DFT results

With r2SCAN ΔSCF on HSE06 geometries, we obtain for an O atom (bonded to 2 Si at 1.60 Å with an angle of 156°; 3.2 Å from the defect's centre; 4.6 Å into the amorphous SiO2 from the other interface) at an O dangling bond (backed by one Si) with Cl in place of the O (charge 0; 5.5 Å into the amorphous SiO2 from the interface) in a stack of SiO2-covered Si(001) (model #3) (remark: atoms' shifts narrowly missed their lab check; one small model of the interface) a core-level O 1s binding-energy shift (relative to the same atom without the defect) of -0.38 eV.
With HSE06 ΔSCF on r2SCAN geometries, we obtain for an O atom (of a hydroxyl; neighbours Zn at 2.03 Å (which has 3 O), In at 2.23 Å (6 O); H at 0.985 Å; 0.98 Å from the defect) at interstitial H (charge +1; as a hydroxyl; nearest metals Zn at 2.4 Å, In at 2.6 Å, Zn at 2.8 Å, Ga at 3.2 Å and Ga at 3.4 Å) in amorphous indium gallium zinc oxide with an atomic ratio of In:Ga:Zn = 3:2:1 (remark: a learned potential made the glass; without the cell's charged background, about 0.2 eV higher per unit of positive charge) a core-level O 1s binding-energy shift (relative to its element's mean in the defect-free film) of 0.90 eV.
With LAK ΔSCF on r2SCAN geometries, we obtain for a hydroxyl's O at interstitial H (charge -1; with two electrons trapped on metals) in InGaZnO4 quenched into the amorphous state at 3 K ps⁻¹ (remark: a learned potential made the glass; without the cell's charged background, about 0.2 eV higher per unit of positive charge; some sites may ionize in a larger cell; some sites aren't minima in HSE06; most sites include a lasting rearrangement of the glass; most sites are probably less stable than at charge +1) a core-level O 1s binding-energy shift (relative to its element's mean in the defect-free film, mean over 33 sites) of 1.18 eV, a core-level O 1s binding-energy shift (relative to its element's mean in the defect-free film, lowest of 33 sites) of 0.09 eV, a core-level O 1s binding-energy shift (relative to its element's mean in the defect-free film, highest of 33 sites) of 2.28 eV, a core-level O 1s binding-energy shift (relative to its element's mean in the defect-free film, mean over the 4 sites where it's bonded to 1 Ga and 1 Zn) of 1.35 eV and a core-level O 1s binding-energy shift (relative to its element's mean in the defect-free film, mean over the 4 sites where it's bonded to 2 In and 1 Zn) of 1.51 eV.
With RPBE ΔSCF on r2SCAN+rVV10 geometries, we obtain for an O atom (in CH3O; bonded to C, and to 3 W of the surface) of the adsorbed product of the step MeOH → OMe* + H* (MeOH dissociates at a bond to H) on W(110)-(2×1) with 0.5 ML of O in threefold hollow sites (adsorbate coverage of 0.88 per nm²) (remark: not checked against measurements; the product may have lower forms) a core-level O 1s binding-energy shift (relative to O bonded to H and C in gaseous MeOH, after adding the adsorbate-free surface's work function) of -1.89 eV.
With r2SCAN ΔSCF, we obtain for a random atom in amorphous In-Zn oxide (In:Zn = 1:5) (defect-free) (remark: not checked against measurements; a learned potential made the glass) a core-level O 1s binding-energy shift (relative to its element's mean in the defect-free film, mean over 48 sites) of -0.09 eV, a core-level O 1s binding-energy shift (relative to its element's mean in the defect-free film, lowest of 48 sites) of -0.64 eV, a core-level O 1s binding-energy shift (relative to its element's mean in the defect-free film, highest of 48 sites) of 0.65 eV, a scatter (1σ) of the core-level O 1s binding-energy shift (over 48 sites) of 0.29 eV, a core-level O 1s binding-energy shift (relative to its element's mean in the defect-free film, mean over the 6 sites where it's bonded to 2 In and 2 Zn) of -0.20 eV and a core-level O 1s binding-energy shift (relative to its element's mean in the defect-free film, mean over the 4 sites where it's bonded to 1 In and 2 Zn) of -0.40 eV.
With r2SCAN ΔSCF on HSE06 geometries, we obtain for an O atom (bonded to 2 Si at 1.58 to 1.69 Å with an angle of 123°; 2.4 Å from the defect's centre; 6.1 Å into the amorphous SiO2 from the interface) at an O vacancy (charge +2; 4.9 Å into the amorphous SiO2 from the interface) in a stack of (001)-oriented monoclinic HfO2 on amorphous SiO2 (remark: atoms' shifts narrowly missed their lab check; one small model of the interface; a final state kept from drawing electrons into an empty level; includes this model's interface dipole) a core-level O 1s binding-energy shift (relative to the mean line inside the monoclinic HfO2 without the defect) of 4.73 eV.
With HSE06 ΔSCF on r2SCAN geometries, we obtain for an O atom (of a hydroxyl; neighbours Zn at 2.03 Å (which has 4 O), In at 2.17 Å (6 O), In at 2.40 Å (6 O); H at 1.000 Å; 1.0 Å from the defect) at two interstitial H from a split H2 (charge 0; as one H on metal and a hydroxyl; the metals nearest to either H are Zn at 1.6 Å, Zn at 2.4 Å, In at 2.5 Å, Zn at 2.6 Å and In at 2.7 Å) in amorphous In-Zn oxide (In:Zn = 2:1) (remark: a learned potential made the glass) a core-level O 1s binding-energy shift (relative to its element's mean in the defect-free film) of 1.72 eV.
Calculations on an O atom (of a hydroxyl; neighbours Ga at 2.06 Å (which has 6 O), Ga at 2.08 Å (4 O), In at 2.23 Å (6 O); H at 1.034 Å; 1.03 Å from the defect) at interstitial H (charge -1; as a hydroxyl; nearest metals In at 2.5 Å, In at 2.5 Å, Ga at 2.5 Å, Ga at 2.6 Å and In at 2.6 Å) in amorphous In-Ga oxide (In:Ga = 1:2) with r2SCAN ΔSCF (remark: a learned potential made the glass; metals trap two of the electrons, and in HSE06 such forms are almost never as stable as charge +1; without the cell's charged background, about 0.2 eV higher per unit of positive charge) yield a core-level O 1s binding-energy shift (relative to its element's mean in the defect-free film) of 0.30 eV.
With HSE06 ΔSCF, we obtain for an O atom (bonded to 1 H at 0.97 Å and 3 Hf at 2.15 to 2.35 Å; bonded to the added H; 4.4 Å into the amorphous Hf0.5Zr0.5O2 from the interface) at interstitial H (charge +1; 4.6 Å into the amorphous Hf0.5Zr0.5O2 from the interface) in a stack of a-Hf0.5Zr0.5O2/a-SiO2 stack (remark: atoms' shifts narrowly missed their lab check; one small model of the interface) a core-level O 1s binding-energy shift (relative to the same atom without the defect) of 2.56 eV.
With PBEsol ΔSCF on HSE06 geometries, we obtain for an O atom (bonded to 1 Al at 1.81 Å and 2 Ga at 1.88 to 1.94 Å; 4.5 Å from the defect's centre; 0.1 Å into the amorphous Al2O3 from the interface) at an O vacancy (charge +2; 0.2 Å into the amorphous InGaZnO4 from the interface) in a stack of amorphous Al2O3 on amorphous InGaZnO4 (remark: atoms' shifts narrowly missed their lab check; one small model of the interface; includes a wider rearrangement of the stack; not converged with the cell's size) a core-level O 1s binding-energy shift (relative to the same atom without the defect) of 0.67 eV and an initial-state part of the O 1s shift (relative to the same atom without the defect) of 0.62 eV.
Calculations on an O atom (in O2; bonded to O) of reacted O3 (split into H2NO (with NH2 from the slab, with no bond to the surface) and O2 (on Ga)) on GaN(10-10) with one NH2 on each surface Ga atom and one H on each surface N atom (adsorbate coverage of 1.01 per nm²) with PBEsol ΔSCF on r2SCAN+rVV10 geometries (remark: not checked against measurements; other products may be lower; less sure, as electrons probably drifted into a level that the hole pulls down) yield a core-level O 1s binding-energy shift (relative to O bonded to 2 O in gaseous O3) of -10.85 eV.
With RPBE ΔSCF on r2SCAN+rVV10 geometries, we obtain for an O atom (bonded to C; one of 3 alike) of intact adsorbed Cr(CO)6 on bare Ru(0001) (coverage 0.99 per nm²) (remark: not checked against measurements; at best metastable, as a reacted form is lower; a charge-transfer final state, so the main line may lie higher) a core-level O 1s binding-energy shift (relative to O bonded to C in gaseous Cr(CO)6, after adding the adsorbate-free surface's work function) of -2.10 eV.
With r2SCAN ΔSCF on HSE06 geometries, we obtain for an O atom (bonded to 1 Ga at 1.90 Å, 1 Zn at 1.99 Å and 1 Hf at 2.03 Å; 3.1 Å from the defect's centre; 0.2 Å into the amorphous InGa3Zn2O8 from the interface) at a Ga vacancy with added 3 H (charge 0; 2.5 Å into the amorphous InGa3Zn2O8 from the interface) in a stack of a-HfO2/a-InGa3Zn2O8 stack (remark: atoms' shifts narrowly missed their lab check; one small model of the interface) a core-level O 1s binding-energy shift (relative to the same atom without the defect) of 0.07 eV.
Calculations on an O atom (neighbours Ga at 1.88 Å (which has 5 O), In at 2.11 Å (6 O), In at 2.11 Å (6 O); 3.14 Å from the defect) at interstitial H (charge -1; as H on metal; nearest metals In at 1.8 Å, Ga at 2.5 Å, Ga at 2.8 Å, Ga at 2.9 Å and Ga at 3.0 Å) in amorphous indium-gallium oxide (2:1 In:Ga) with r2SCAN ΔSCF (remark: not checked against measurements; a learned potential made the glass; usually not the lowest form at this charge; includes a lasting rearrangement of the glass; without the cell's charged background, about 0.2 eV higher per unit of positive charge) yield a core-level O 1s binding-energy shift (relative to its element's mean in the defect-free film) of -0.44 eV.
With r2SCAN ΔSCF on HSE06 geometries, we obtain for an O atom (bonded to 1 Zn at 1.95 Å and 2 Hf at 2.09 to 2.16 Å; 3.1 Å from the defect's centre; 0.2 Å into the amorphous HfO2 from the interface) at interstitial O (charge -2; 0.8 Å into the amorphous In3GaZn2O8 from the interface) in a stack of a-HfO2/a-In3GaZn2O8 stack (remark: atoms' shifts narrowly missed their lab check; one small model of the interface; includes a wider rearrangement of the stack) a core-level O 1s binding-energy shift (relative to the mean line inside the amorphous HfO2 without the defect) of -0.25 eV.
Calculations on an O atom (bonded to 1 Ge at 1.77 Å and 2 Hf at 2.24 to 2.40 Å; 3.7 Å from the defect's centre; 0.8 Å into the amorphous HfO2 from the interface) at a Ge dangling bond (backed by three Ge) with added F (charge 0; at the interface) in a stack of HfO2 layer on the (001) surface of germanium with PBEsol ΔSCF on HSE06 geometries (remark: atoms' shifts narrowly missed their lab check; one small model of the interface) yield a core-level O 1s binding-energy shift (relative to the same atom without the defect) of -0.09 eV, an initial-state part of the O 1s shift (relative to the same atom without the defect) of -0.08 eV and a final-state (screening) part of the O 1s shift (relative to the same atom without the defect) of -0.01 eV.
With HSE06 ΔSCF, we obtain for an O atom (bonded to 3 Ga at 1.91 to 1.95 Å; 0.3 Å from the defect's centre; 1.4 Å into the GaN from the interface at the Ga face (0001) of GaN) at an N vacancy (charge -1; 1.3 Å into the GaN from the interface at the Ga face (0001) of GaN) in a stack of SiO2 on the polar faces of GaN (remark: atoms' shifts narrowly missed their lab check; one small model of the interface; atoms move off their sites) a core-level O 1s binding-energy shift (relative to the same atom without the defect) of 0.39 eV.
Calculations on an O atom (neighbours Ga at 1.93 Å (which has 3 O), Zn at 1.94 Å (4 O), Zn at 1.99 Å (4 O), Zn at 2.04 Å (3 O); 2.41 Å from the defect) at an O vacancy holding two H (charge 0; as two H on metals; the missing O was bonded to 1 Ga and 3 Zn; nearest metals Ga at 1.7 Å, Zn at 2.2 Å, Zn at 2.4 Å, Zn at 2.5 Å and Zn at 3.3 Å) in amorphous gallium-zinc oxide (1:2 Ga:Zn) with LAK ΔSCF on r2SCAN geometries (remark: not checked against measurements; a learned potential made the glass; includes a lasting rearrangement of the glass) yield a core-level O 1s binding-energy shift (relative to its element's mean in the defect-free film) of 0.23 eV.
Calculations on an O atom (neighbours Ga at 1.85 Å (which has 4 O), Zn at 1.91 Å (5 O), Zn at 1.96 Å (4 O); 2.95 Å from the defect) at interstitial H (charge -1; as H on metal; nearest metals Ga at 1.7 Å, Zn at 1.8 Å, Ga at 2.2 Å, Zn at 3.0 Å and Ga at 3.1 Å) in amorphous gallium-zinc oxide (2:1 Ga:Zn) with r2SCAN ΔSCF (remark: not checked against measurements; a learned potential made the glass; usually not the lowest form at this charge; without the cell's charged background, about 0.2 eV higher per unit of positive charge) yield a core-level O 1s binding-energy shift (relative to its element's mean in the defect-free film) of -0.73 eV.
With PBEsol ΔSCF on r2SCAN+rVV10 geometries, we obtain for an O atom (bonded to C, and to 3 Co of the surface) of intact adsorbed CF3COOH on bare Co(0001) (coverage 1.19 per nm²) (remark: not checked against measurements) a core-level O 1s binding-energy shift (relative to O bonded to C in gaseous CF3COOH, after adding the adsorbate-free surface's work function) of -3.06 eV.
With r2SCAN ΔSCF on HSE06 geometries, we obtain for an O atom (bonded to 3 Si at 1.73 to 1.96 Å; 0.4 Å from the defect's centre; 1.1 Å into the 4H-SiC from the interface) at a C vacancy (charge 0; 0.8 Å into the 4H-SiC from the interface) in a stack of SiO2 film on (11-20)-oriented 4H-SiC (remark: atoms' shifts narrowly missed their lab check; one small model of the interface; atoms move off their sites) a core-level O 1s binding-energy shift (relative to the same atom without the defect) of 1.05 eV.
Calculations on an O atom (of a hydroxyl; neighbours Zn at 2.06 Å (which has 4 O), In at 2.20 Å (6 O), In at 2.32 Å (6 O); H at 0.983 Å; 0.98 Å from the defect) at interstitial H (charge +1; as a hydroxyl; nearest metals Zn at 2.4 Å, Ga at 2.4 Å, In at 2.6 Å, In at 2.6 Å and In at 2.7 Å) in amorphous indium gallium zinc oxide with an atomic ratio of In:Ga:Zn = 1:2:1 with LAK ΔSCF on r2SCAN geometries (remark: a learned potential made the glass; without the cell's charged background, about 0.2 eV higher per unit of positive charge) yield a core-level O 1s binding-energy shift (relative to its element's mean in the defect-free film) of 1.59 eV.
Calculations on an O atom (bonded to 1 Al at 1.75 Å and 2 Hf at 2.08 to 2.13 Å; 2.1 Å from the defect's centre; 0.6 Å into the amorphous Al2O3 from the interface) at an O vacancy (charge +2; 1.9 Å into the amorphous Al2O3 from the interface) in a stack of a-HfO2/a-Al2O3 stack with PBEsol ΔSCF on HSE06 geometries (remark: atoms' shifts narrowly missed their lab check; one small model of the interface; includes a wider rearrangement of the stack) yield a core-level O 1s binding-energy shift (relative to the mean line inside the amorphous Al2O3 without the defect) of -0.07 eV, an initial-state part of the O 1s shift (relative to the mean line inside the amorphous Al2O3 without the defect) of 0.37 eV and a final-state (screening) part of the O 1s shift (relative to the mean line inside the amorphous Al2O3 without the defect) of -0.44 eV.
With r2SCAN ΔSCF, we obtain for an O atom (neighbours Zn at 1.93 Å (which has 5 O), Zn at 1.95 Å (4 O), Ga at 2.05 Å (5 O), In at 2.47 Å (4 O); 3.47 Å from the defect) at an O vacancy (charge 0; the missing O was bonded to 1 In, 1 Ga and 1 Zn; nearest metals Ga at 1.5 Å, In at 1.8 Å, Zn at 2.5 Å, Ga at 3.3 Å and Ga at 3.5 Å) in amorphous indium gallium zinc oxide with an atomic ratio of In:Ga:Zn = 1:4:1 (remark: not checked against measurements; a learned potential made the glass) a core-level O 1s binding-energy shift (relative to its element's mean in the defect-free film) of -0.75 eV.
Calculations on a random atom in amorphous indium gallium zinc oxide with an atomic ratio of In:Ga:Zn = 1:3:6 (defects: none) with HSE06 ΔSCF on r2SCAN geometries (remark: not checked against measurements; a learned potential made the glass) yield a core-level O 1s binding-energy shift (relative to its element's mean in the defect-free film, mean over the 9 sites where it's bonded to 1 Ga and 2 Zn) of -0.18 eV, a core-level O 1s binding-energy shift (relative to its element's mean in the defect-free film, mean over the 9 sites where it's bonded to 1 Ga and 3 Zn) of 0.01 eV, a core-level O 1s binding-energy shift (relative to its element's mean in the defect-free film, mean over the 3 sites where it's bonded to 1 In and 2 Ga) of 0.29 eV, a core-level O 1s binding-energy shift (relative to its element's mean in the defect-free film, mean over the 6 sites where it's bonded to 1 In, 1 Ga and 1 Zn) of -0.12 eV, a core-level O 1s binding-energy shift (relative to its element's mean in the defect-free film, mean over the 7 sites where it's bonded to 1 In, 1 Ga and 2 Zn) of -0.03 eV and a core-level O 1s binding-energy shift (relative to its element's mean in the defect-free film, mean over the 3 sites where it's bonded to 1 In and 2 Zn) of -0.77 eV.
With PBEsol ΔSCF on r2SCAN geometries, we obtain for N_O–Mg_Zr in monoclinic ZrO2 (P21/c) (charge +3, on the O site with 3 Zr at 2.05 to 2.16 Å, atom: O with 1 N at 1.28 Å, 1 Mg at 2.24 Å and 2 Zr at 2.44 to 2.59 Å, 1.3 Å from the defect) (remark: such values missed their lab check; less sure, as charge may have moved towards the hole) a core-level O 1s binding-energy shift (relative to the same site in the perfect crystal) of 4.17 eV and a core-level O 1s binding-energy shift (relative to the mean over O's sites in the perfect crystal) of 3.95 eV.
With r2SCAN ΔSCF, we obtain for an O atom (of a hydroxyl; neighbours Zn at 1.99 Å (which has 4 O), Zn at 2.14 Å (5 O), In at 2.39 Å (6 O); H at 0.975 Å; 0.97 Å from the defect) at interstitial H (charge -1; as a hydroxyl; nearest metals Zn at 2.4 Å, In at 2.5 Å, Zn at 2.6 Å, In at 2.7 Å and Zn at 2.7 Å) in amorphous In-Zn oxide (In:Zn = 1:2) (remark: a learned potential made the glass; it may ionize in a larger cell; metals trap two of the electrons, and in HSE06 such forms are almost never as stable as charge +1; without the cell's charged background, about 0.2 eV higher per unit of positive charge) a core-level O 1s binding-energy shift (relative to its element's mean in the defect-free film) of 1.43 eV.
With PBEsol ΔSCF on r2SCAN geometries, we obtain for F on O's site next to Mg on Al's site in rhombohedral LaAlO3 (R-3c) (charge 0, atom: O with 1 Al at 1.85 Å, 1 Mg at 1.99 Å and 4 La at 2.46 to 2.91 Å, 2.0 Å from the defect) (remark: such values missed their lab check) a core-level O 1s binding-energy shift (relative to the perfect crystal) of -0.33 eV.
Calculations on an O atom (bonded to C, and to Mg of the surface; one of 2 alike) of intact adsorbed Mo(CO)6 on bare (100) face of MgO (adsorbate coverage of 0.71 per nm²) with r2SCAN ΔSCF on r2SCAN+rVV10 geometries (remark: not checked against measurements; a bond of the surface opens) yield a core-level O 1s binding-energy shift (relative to O bonded to C in gaseous hexacarbonylmolybdenum) of -2.30 eV, an initial-state part of the O 1s shift (relative to O bonded to C in gaseous hexacarbonylmolybdenum) of -1.31 eV and a final-state (screening) part of the O 1s shift (relative to O bonded to C in gaseous hexacarbonylmolybdenum) of -0.99 eV.
With PBEsol ΔSCF on HSE06 geometries, we obtain for an O atom (bonded to 1 Si at 1.62 Å and 1 Sb at 2.02 Å with an angle of 151°; bonded to the added Sb; at the Si0.75Ge0.25/SiO2 interface at the channel's upper face) at a Si dangling bond (backed by one Ge, one O and one Si) with Sb in place of the Si (charge 0; 0.3 Å into the Si0.75Ge0.25 from the Si0.75Ge0.25/SiO2 interface at the channel's upper face) in a stack of HfO2/SiO2 on Si0.75Ge0.25(001) pseudomorphically strained to Si (remark: atoms' shifts narrowly missed their lab check; one small model of the interface; the alloy is an ordered stand-in) a core-level O 1s binding-energy shift (relative to the same atom without the defect) of -0.88 eV, an initial-state part of the O 1s shift (relative to the same atom without the defect) of -0.46 eV and a final-state (screening) part of the O 1s shift (relative to the same atom without the defect) of -0.42 eV.
Calculations on an O atom (neighbours In at 2.16 Å (which has 5 O), In at 2.17 Å (5 O), In at 2.21 Å (5 O), In at 2.22 Å (6 O)) in amorphous In2O3 (defect-free, quenched sample 6) with LAK ΔSCF on r2SCAN geometries (remark: not checked against measurements; a learned potential made the glass) yield a core-level O 1s binding-energy shift (relative to its element's mean in the defect-free film) of 0.68 eV.
Calculations on an O atom (neighbours Zn at 1.92 Å (which has 4 O), In at 2.05 Å (5 O), In at 2.15 Å (6 O); 3.11 Å from the defect) at an O vacancy holding two H (charge 0; as two H on metals; the missing O was bonded to 2 Ga and 1 Zn; nearest metals Ga at 1.6 Å, Ga at 2.1 Å, Zn at 2.1 Å, Ga at 3.2 Å and In at 3.5 Å) in amorphous indium gallium zinc oxide with an atomic ratio of In:Ga:Zn = 10:1:1 with LAK ΔSCF on r2SCAN geometries (remark: not checked against measurements; a learned potential made the glass; includes a lasting rearrangement of the glass) yield a core-level O 1s binding-energy shift (relative to its element's mean in the defect-free film) of -0.28 eV.